Calculated properties

Formula, System, Theory, Remark, Result
"surface of dried amorphous SiO2, with exposed Si atoms under strain and 1.4 free OH per square nanometre", "C atom (in C4H10O3P; bonded to 2 H, C and P) of reacted BuPO3H2 (split into C4H10O3P (on Si) and H (on O)), coverage 0.69 per nm²", r²SCAN ΔSCF on r²SCAN+rVV10 geometries, "its lab check passed, but had no case like this; one small patch, and a learned potential made the glass; the surface is metastable, as it has a lower form; other products may be lower", C 1s core-electron binding energy (CEBE) from the adsorbate-free substrate's vacuum level on a scale anchored to one measured line 291.10 eV
amorphous HfO2 surface with OH at an areal density of 6.7 nm⁻², "C atom (bonded to H and 2 N) of intact adsorbed imidazole, coverage 0.84 per nm²", r²SCAN ΔSCF on r²SCAN+rVV10 geometries, "its lab check passed, but had no case like this; one small patch, and a learned potential made the glass", C 1s core-electron binding energy (CEBE) from the adsorbate-free substrate's vacuum level on a scale anchored to one measured line 291.18 eV
amorphous Al2O3 surface with OH at an areal density of 7.2 nm⁻², "C atom (bonded to 2 H and 2 C) of intact adsorbed Si(nPr)Cl3, coverage 0.90 per nm²", PBEsol ΔSCF on r²SCAN+rVV10 geometries, "its lab check passed, but had no case like this; one small patch, and a learned potential made the glass; the surface is metastable, as it has a lower form; at best metastable, as a reacted form is lower; a bond of the surface opens", C 1s core-electron binding energy (CEBE) from the adsorbate-free substrate's vacuum level on a scale anchored to one measured line 290.01 eV
half-monolayer (2×1) phase of O in triply coordinated sites on Mo(110), "C atom (bonded to 2 H and 2 C; C-C 1.52 Å; one of 3 alike) of intact adsorbed HexSH, coverage 0.89 per nm²", RPBE ΔSCF on r²SCAN+rVV10 geometries, "its lab check passed, but had no case like this; at best metastable, as a reacted form is lower; the hole is probably overscreened in this small cell", BE(C 1s) relative to the Fermi edge with single-line experimental calibration 284.64 eV
bare (110)-oriented tungsten surface, "C atom (in C6H6N; bonded to H and 2 C, and to W of the surface; C-C 1.43 to 1.46 Å, C-surface W 2.49 Å) of the adsorbed product of the step aniline → NHPh* + H* (aniline dissociates at a bond to H), coverage 0.88 per nm²", RPBE ΔSCF on r²SCAN+rVV10 geometries, "its lab check passed, but had no case like this; the product may have lower forms", BE(C 1s) relative to the Fermi edge with single-line experimental calibration 284.50 eV
gaseous toluene, "C atom (bonded to H and 2 C; the 2nd highest in binding energy of 3 such), isolated molecule", PBEsol ΔSCF on r²SCAN+rVV10 geometries, -, vacuum-referenced C 1s core-level binding energy calibrated against one experimental peak 290.15 eV; XPS chemical shift of C 1s vs. C bonded to 4 H in CH4(g) -0.69 eV
bare (110) face of RuAl, "C atom (bonded to O and Ru, and to 2 Ru and Al of the surface; one of 3 alike) of intact adsorbed tricarbonyl(2,3-dimethylbutadiene)ruthenium, coverage 1.00 per nm²", r²SCAN ΔSCF on r²SCAN+rVV10 geometries, "its lab check passed, but had no case like this; at best metastable, as a reacted form is lower", BE(C 1s) relative to the Fermi edge with single-line experimental calibration 285.37 eV
bare Co(0001), "C atom (in C2H5; bonded to 3 H and C, and to Co of the surface) of reacted EtI (split into C2H5 (on Co) and I (on Co)), coverage 1.19 per nm²", PBEsol ΔSCF on r²SCAN+rVV10 geometries, "its lab check passed, but had no case like this; other products may be lower", BE(C 1s) relative to the Fermi edge with single-line experimental calibration 284.68 eV
"diamond(111), with one H on each top C atom", surface C atom (bonded to H and 3 C; level with the surface's top heavy atom; one of 16 alike), r²SCAN ΔSCF on r²SCAN+rVV10 geometries, -, "vacuum-referenced C 1s core-level binding energy calibrated against one experimental peak 288.34 eV; C 1s chemical shift referenced to the substrate's own C 1s line 0.15 eV; C 1s CLS in the initial-state approximation, relative to the substrate peak -0.18 eV; C 1s final-state shift vs. the substrate line 0.33 eV"
"Si(100)-(2×1), with one H on each dimer atom", "C atom (in C2H5O; bonded to 3 H and C) of reacted MeCHO (turned into C2H5O (with H from the slab, on Si)), coverage 0.85 per nm²", r²SCAN ΔSCF on r²SCAN+rVV10 geometries, other products may be lower, C 1s core-electron binding energy (CEBE) from the adsorbate-free substrate's vacuum level on a scale anchored to one measured line 289.66 eV
non-crystalline Si3N4 functionalized with NH2 at 4.3 groups/nm² and NH at 4.3 groups/nm², "C atom (bonded to 3 H and C; one of 2 alike) of intact adsorbed AlMe2(OiPr), coverage 0.86 per nm²", r²SCAN ΔSCF on r²SCAN+rVV10 geometries, "its lab check passed, but had no case like this; one small patch, and a learned potential made the glass; the surface is metastable, as it has a lower form", C 1s core-electron binding energy (CEBE) from the adsorbate-free substrate's vacuum level on a scale anchored to one measured line 288.44 eV
Ir(111)-(2×2) with 0.25 ML of O in fcc sites, "C atom (in C2H3O; bonded to O and C, and to O of the surface) of reacted acetic acid (split into C2H3O (on Ir and O) and OH (on Ir)), coverage 0.98 per nm²", PBEsol ΔSCF on r²SCAN+rVV10 geometries, other products may be lower, BE(C 1s) relative to the Fermi edge with single-line experimental calibration 287.00 eV
bare Ru(0001), "C atom (in C2H5N; bonded to 2 H and N, and to Ru of the surface) of the adsorbed product of the step NMe2* → MeN=CH2* + H* (earlier: NMe2 is adsorbed alone), coverage 0.99 per nm²", RPBE ΔSCF on r²SCAN+rVV10 geometries, "its lab check passed, but had no case like this; the product may have lower forms", BE(C 1s) relative to the Fermi edge with single-line experimental calibration 283.88 eV
bare amorphous InGaZnO4, "C atom (in C5H5; bonded to H and 2 C; one of 4 alike) of reacted MgCp2 (split into C5H5Mg (on O and Zn) and C5H5 (on In)), coverage 0.86 per nm²", PBEsol ΔSCF on r²SCAN+rVV10 geometries, "its lab check passed, but had no case like this; one small patch, and a learned potential made the glass; other products may be lower", C 1s core-electron binding energy (CEBE) from the adsorbate-free substrate's vacuum level on a scale anchored to one measured line 289.40 eV
"TiN(111) slab capped by a complete O plane in place of the next N plane, with one O–H bond per three capping O atoms", "C atom (in a molecule with no bond to the surface; bonded to 3 H and N; one of 3 alike) of intact adsorbed NMe3, coverage 1.08 per nm²", r²SCAN ΔSCF on r²SCAN+rVV10 geometries, "its lab check passed, but had no case like this; an idealized termination; the hole is probably overscreened in this small cell; a charge-transfer final state, so the main line may lie higher", BE(C 1s) relative to the Fermi edge with single-line experimental calibration 287.68 eV
bare GaAs(110), "C atom (bonded to 3 H and Si; one of 3 alike) of intact adsorbed SiMe3(NMe2), coverage 0.74 per nm²", r²SCAN ΔSCF on r²SCAN+rVV10 geometries, "its lab check passed, but had no case like this", C 1s core-electron binding energy (CEBE) from the adsorbate-free substrate's vacuum level on a scale anchored to one measured line 289.58 eV